formula & space group & method & calculated smallest direct band-gap energy E$_g$,dir [eV] \\
\hline
FeF2 & Pbca & DFT (r2SCAN) & 1.28 \\